Calculated properties

When the reaction of Ru(NH2)2F3 with NH3 to form Ru(NH2)3F2 and HF in the gas phase is calculated with CCSD(T)//ωB97X-D3(BJ) (remark: the same calculation in ωB97M-V missed its lab check on activation energies; its basis overbinds saddles with such heavy atoms, so the barrier is probably too low), the 298 K activation enthalpy for the doublet channel measured from the separated-reactant asymptote is 0.2 kJ mol⁻¹.